crystal & space group & method & remark & ΔH_mix relative to HgIn2Se4 (I-4) and HgAl2Se4 (I-4) [meV/atom] \\
\hline
AlHgInSe4 & C2 & PET-OMAD-S (machine-learned potential) & - & 0.655 \\
Al3Hg2InSe8 & C2 & PBE+D3 & doubtful: it includes the strain energy of another functional's geometry & 0.892 \\